Simulation summary

formula, symmetry, system, method, remark, result
LuLaRb₂Te₄, "P2/m, monoclinic", -, PBEsol, -, atomic volume 37.3 Å3/atom
pyrochlore Pt₂Lu₂O₇, -, -1.2% (111) biaxial strain, HSE06, -, theoretical band gap Eg 3.31 eV
Si2H2Cl4, P21/c, at 2 GPa, HSE06, -, theoretical band gap Eg 5.62 eV
ordered HgSe₀.₈Te₀.₂, "Immm, orthorhombic", -, PET-OMat-S (machine-learned potential), -, lowest Γ-point phonon frequency excluding acoustic modes (imaginary reported as negative) -81.51 1/cm
WTi₃N₆, "Cmc2₁, orthorhombic", -, HSE06, -, theoretical lowest direct bandgap 2.144 eV
SnHf₃, "P6₃/mmc, hexagonal", -, PET-OMat-S (machine-learned potential), -, atomic volume 21.8 Å3/atom
Pb₂NiBa, "Cmcm, orthorhombic", under uniaxial strain of -1% in the [100] direction, HSE03, -, theoretical band gap Eg 0.00 eV
Nb3W4Mo, P4/mmm, -2% uniaxial strain along [110], r2SCAN, -, theoretical band gap Eg 0.00 eV
Cd₆MgS₇, "R3m, rhombohedral", +0.75% (0001) biaxial strain, PBEsol, -, atomic volume 24.7 Å3/atom
YBi₂S₄Cl, "C2/m, monoclinic", under an applied pressure of 0.5 GPa, r2SCAN, -, maximum distance from S to its first-shell neighbors 2.734 angstrom; volume strain εV -1.393 %
CuPt₁₂Fe₃, "P4/mmm, tetragonal", -, r2SCAN, not the ground state, E_form -0.26 eV atom⁻¹
Li3TaO4, Pmn21, at 2.5 GPa, LDA, -, electron effective mass m* 1.04 mₑ